Simulation summary

At the RPBE//rev-vdW-DF2 level, adsorbed CH on Co/Si-terminated CoSi$_2$(110) (remark: the same calculation in rev-vdW-DF2 missed its lab check) shows a formation energy referenced to gas-phase CH$_4$ and H$_2$ of 1.36 eV.
According to DD-PBE0, interstitial oxygen in amorphous InGaZnO$_4$ quenched at 3 K/ps (at a site where it rests at charge 0 as a peroxide ion, with O bonded to Ga at 1.92 Å, In at 2.22 Å, and O bonded to Ga at 1.94 Å, In at 2.14 Å, Fermi level at the conduction band minimum, against ½O2) (remark: a learned potential made the glass; not checked against measurements, and a related check on crystals missed; a single hole may be bound too weakly; one site in one model) has a defect formation energy E^f[X^q] for q = -1 of 0.12 eV.
According to DD-PBE0, an interstitial N2 molecule in amorphous In-Ga oxide (In:Ga = 1:5) (at a site beside a void where it rests at charge 0 as an N2 molecule, with N bonded to no metal, and N bonded to no metal, Fermi level at the conduction band minimum, against N2 gas) (remark: a learned potential made the glass; not checked against measurements; without dispersion; one site in one model) has a defect formation energy E^f[X^q] for q = 0 of 1.45 eV.
At the rev-vdW-DF2 level, Mo((CH3)3CN)2(CH3NCH2)(N(CH3)2) adsorbed on Mo(110) precovered with 4.6 CN per nm² (1.75 nm² cell) (remark: this method missed its lab check on clean surfaces; the layer rearranges into a higher form than its reference, and a lower one may exist) shows an E$_f$ (vs. Mo(s), CH$_4$(g), NH$_3$(g), H$_2$(g)) of 8.32 eV and a change in adsorption energy relative to the clean surface (positive = weaker binding) of 2.67 eV.
At the RPBE//rev-vdW-DF2 level, Ru(chd)(CO)2 adsorbed on Ru(0001) (chd: 1,3-cyclohexadiene) (remark: the same calculation in rev-vdW-DF2 missed its lab check) shows an E$_f$ (vs. Ru(s), CH$_4$(g), H$_2$O(g), H$_2$(g)) of 9.95 eV.
At the HISS level, O interstitial in amorphous Ga$_2$O$_3$ (at a site where it rests at charge 0 as a peroxide ion, with O bonded to Ga at 1.92 Å, Ga at 2.08 Å, and O bonded to Ga at 1.89 Å, Ga at 2.10 Å, Fermi level at the conduction band minimum, against ½O2) (remark: a learned potential made the glass; not checked against measurements, and a related check on crystals missed; one site in one model; includes a lasting rearrangement of the glass) shows a defect formation energy E^f[X^q] for q = -2 of -2.88 eV.
At the HSE06 (relaxed in HSE06) level, fluorine substituting for oxygen in amorphous indium gallium zinc oxide (In:Ga:Zn = 2:2:1) (at an O site originally bonded to Zn at 1.98 Å, Zn at 1.99 Å, In at 2.13 Å, In at 2.33 Å, Fermi level at the conduction band minimum, against ½F2 and ½O2) (remark: a learned potential made the glass; not checked against measurements; one site in one model) shows a defect formation energy E^f[X^q] for q = +1 of -0.99 eV and a defect formation energy E^f[X^q] for q = -1 of -0.43 eV.
According to rev-vdW-DF2, ZrI adsorbed on Si-terminated ZrSi2(021) (axes c < a < b) (remark: this method missed its lab check) has a formation energy relative to Zr(s), HI(g) and H$_2$(g) of -2.74 eV.
At the RPBE//rev-vdW-DF2 level, CCHCHCHC* on the Si-terminated hexagonal MoSi$_2$(10$\bar{1}$1) surface (remark: the same calculation in rev-vdW-DF2 missed its lab check) shows a formation energy referenced to gas-phase CH$_4$ and H$_2$ of 7.14 eV.
According to optB88-vdW//rev-vdW-DF2, Ni(CH2CHCH2)Cp adsorbed on Al/Ni-terminated NiAl(110) precovered with 2.1 CH2CHCH2 per nm² (0.94 nm² cell) (remark: the same calculation in rev-vdW-DF2 missed its lab check on clean surfaces) has a formation energy (against Ni(CH2CHCH2)Cp(g)) of -0.90 eV and a change in adsorption energy relative to the clean surface (positive = weaker binding) of -0.20 eV.
According to optB88-vdW//rev-vdW-DF2, SiBrI2 adsorbed on Si-terminated C49-TiSi2(021) (axes a < c < b) (remark: the same calculation in rev-vdW-DF2 missed its lab check; the surface itself rearranges; an adsorbate has partly split; some starts fell apart, so it may be short-lived) has a formation energy referenced to gas-phase HBr, SiH$_4$, HI and H$_2$ of -3.50 eV.
At the HSE level, chlorine substituting for oxygen in amorphous indium gallium zinc oxide (In:Ga:Zn = 2:1:1) (at an O site originally bonded to In at 2.10 Å, In at 2.17 Å, In at 2.19 Å, In at 2.38 Å, Fermi level at the conduction band minimum, against ½Cl2 and ½O2) (remark: a learned potential made the glass; not checked against measurements; one site in one model) shows a defect formation energy E^f[X^q] for q = +1 of 1.87 eV and a defect formation energy E^f[X^q] for q = -1 of 2.17 eV.
According to optB88-vdW//rev-vdW-DF2, BHN(CH3)2 adsorbed on W(110) (remark: the same calculation in rev-vdW-DF2 missed its lab check) has a formation energy referenced to gas-phase BH$_3$, NH$_3$, CH$_4$ and H$_2$ of -1.66 eV.
According to r²SCAN+rVV10//rev-vdW-DF2, Al(N(CH$_3$)$_2$)3Br* on Al$_3$Sc(111) with mixed Al/Sc termination (remark: the same calculation in rev-vdW-DF2 missed its lab check) has a formation energy with Al(s), HBr(g), CH$_4$(g), NH$_3$(g) and H$_2$(g) as reference species of 1.78 eV.
At the optB88-vdW//rev-vdW-DF2 level, Me-amd adsorbed on Al-terminated RuAl(100) (Me-amd: N,N'-dimethylacetamidinate) (remark: the same calculation in rev-vdW-DF2 missed its lab check) shows an E$_{form}$ (ref. CH$_4$(g), NH$_3$(g), H$_2$(g)) of 1.89 eV.
At the HISS level, an interstitial N2 molecule in amorphous In-Zn oxide (In:Zn = 5:1) (at a site beside a void where it rests at charge 0 as an N2 molecule, with N bonded to In at 2.53 Å, and N bonded to In at 2.57 Å, Fermi level at the conduction band minimum, against N2 gas) (remark: a learned potential made the glass; not checked against measurements; without dispersion; one site in one model; includes a lasting rearrangement of the glass) shows a defect formation energy E^f[X^q] for q = 0 of 1.26 eV.
At the DD-PBE0 level, N_O in amorphous In-Zn oxide (In:Zn = 1:3) (at an O site originally bonded to Zn at 1.97 Å, Zn at 1.99 Å, Zn at 2.06 Å, In at 2.22 Å, Fermi level at the conduction band minimum, against ½N2 and ½O2) (remark: a learned potential made the glass; not checked against measurements, and a related check on crystals missed; one site in one model) shows a defect formation energy E^f[X^q] for q = +1 of 5.71 eV and a defect formation energy E^f[X^q] for q = -1 of 3.58 eV.
At the HISS level, chlorine substituting for oxygen in amorphous indium gallium zinc oxide (In:Ga:Zn = 4:2:3) (at an O site originally bonded to Ga at 1.89 Å, Ga at 1.92 Å, In at 2.29 Å, In at 2.30 Å, Fermi level at the conduction band minimum, against ½Cl2 and ½O2) (remark: a learned potential made the glass; not checked against measurements; one site in one model) shows a defect formation energy E^f[X^q] for q = +1 of 2.73 eV.
According to HSE, nitrogen substituting for oxygen in amorphous indium gallium zinc oxide (In:Ga:Zn = 1:1:4) (at an O site originally bonded to Zn at 1.97 Å, Zn at 1.97 Å, In at 2.08 Å, In at 2.48 Å, Fermi level at the conduction band minimum, against ½N2 and ½O2) (remark: a learned potential made the glass; not checked against measurements, and a related check on crystals missed; a single hole may be bound too weakly; one site in one model) has a defect formation energy E^f[X^q] for q = 0 of 4.76 eV.
At the r²SCAN+rVV10//rev-vdW-DF2 level, acac adsorbed on Ir(211) (acac: acetylacetonate) (remark: the same calculation in rev-vdW-DF2 missed its lab check) shows an E$_{form}$ (ref. CH$_4$(g), H$_2$O(g), H$_2$(g)) of 3.51 eV.
At the RPBE//rev-vdW-DF2 level, CH$_2$C(O)O adsorbed on the Co(0001) surface (remark: the same calculation in rev-vdW-DF2 missed its lab check) shows an E$_{form}$ (ref. CH$_4$(g), H$_2$O(g), H$_2$(g)) of 3.88 eV.
According to rev-vdW-DF2, N(CH$_3$)$_2$/ScSi(010) (Sc/Si-terminated, axis convention c < a < b) (remark: this method missed its lab check) has an E$_{form}$ (ref. CH$_4$(g), NH$_3$(g), H$_2$(g)) of 0.72 eV.
At the r²SCAN level, interstitial F in amorphous In-Ga-Zn oxide (In:Ga:Zn = 2:1:3) (at a site where it rests at charge -1 as a fluoride ion, with F bonded to Zn at 2.02 Å, In at 2.14 Å, Zn at 2.40 Å, Fermi level at the conduction band minimum, against ½F2) (remark: a learned potential made the glass; not checked against measurements; one site in one model) shows a defect formation energy E^f[X^q] for q = -1 of -3.37 eV.
At the rev-vdW-DF2 level, CF$_3$C(O)$_2$CHC(O)CFO adsorbed on the Cu(111) surface (remark: this method missed its lab check) shows a formation energy referenced to gas-phase H$_2$O, CH$_4$, HF and H$_2$ of 9.87 eV.
According to r²SCAN, a missing oxygen atom near the interface of o-Hf$_{0.5}$Zr$_{0.5}$O$_2$(100) on a-Al$_2$O$_3$ (0.0 Å into the amorphous Al2O3 from interface 1, at a site bonded to 2 Al + 1 Hf + 1 Zr, Fermi level at the VBM of orthorhombic Hf0.5Zr0.5O2, against O2 molecules) (remark: one site in one model; a lower electronic state wasn't relaxed; not checked against measurements) has an E^f (q = -2) of 15.99 eV.
According to r²SCAN, V_O defect in the interface region of a-HfO$_2$ on a-In$_3$GaZn$_2$O$_8$ (0.4 Å into the amorphous HfO2 from interface 1, at a site bonded to 2 Hf + 1 In + 1 Zn, Fermi level at the VBM of amorphous In3GaZn2O8, against O2 molecules) (remark: one site in one model; includes a wider rearrangement of the stack; not converged with the cell's size; a lower structure may be missing; not checked against measurements) has an E^f (q = +2) of 1.70 eV.
According to RPBE//rev-vdW-DF2, SiH2N(C(CH3)(NCH3))(CH3) adsorbed on Si-terminated MnP-type RhSi(011) (axes b < a < c) (remark: the same calculation in rev-vdW-DF2 missed its lab check) has a formation energy referenced to gas-phase CH$_4$, NH$_3$, SiH$_4$ and H$_2$ of 3.85 eV.
At the HISS level, H interstitial in amorphous In-Ga-Zn-O (In:Ga:Zn = 1:1:2) (mean over sites, Fermi level at the conduction band minimum, against ½H2) (remark: a learned potential made the glass; not checked against measurements; some of its traps are shallow in r2SCAN, and may ionise in a larger cell) shows a defect formation energy E^f[X^q] for q = -1 of 0.35 eV.
At the HSE level, an As vacancy near the interface of Al2O3 on cation-terminated In0.5Ga0.5As(001) (7.9 Å into the In0.5Ga0.5As from interface 2, the lower cation-terminated (001) face of In0.5Ga0.5As against Al2O3, at a site bonded to 2 Ga + 2 In, Fermi level at the VBM of In0.5Ga0.5As, against grey As) (remark: one site in one model; the defect moves or rebonds away from this site; not converged with the cell's size; not checked against measurements) shows an E^f (q = -3) of 5.71 eV.
According to r²SCAN+rVV10//rev-vdW-DF2, SiH$_2$CH$_2$CHCH$_2$ adsorption on Ni-terminated δ-Ni$_2$Si(100), axes ordered b < a < c (remark: the same calculation in rev-vdW-DF2 missed its lab check) has an E$_{form}$ (ref. CH$_4$(g), SiH$_4$(g), H$_2$(g)) of 0.29 eV.
At the HISS level, O interstitial in amorphous In$_2$O$_3$ (at a site where it rests at charge 0 as a peroxide ion, with O bonded to In at 2.22 Å, In at 2.28 Å, In at 2.34 Å, and O bonded to In at 2.15 Å, In at 2.51 Å, Fermi level at the conduction band minimum, against ½O2) (remark: a learned potential made the glass; not checked against measurements, and a related check on crystals missed; one site in one model) shows a defect formation energy E^f[X^q] for q = 0 of 0.38 eV and a defect formation energy E^f[X^q] for q = -2 of -1.51 eV.
At the HSE level, hydrogen interstitial (H_i) in amorphous In-Ga oxide with In:Ga = 1:2 (mean over 7 sites with 2 Ga around the hydroxyl's O, Fermi level at the conduction band minimum, against ½H2) (remark: a learned potential made the glass; not checked against measurements) shows a defect formation energy E^f[X^q] for q = +1 of -0.63 eV.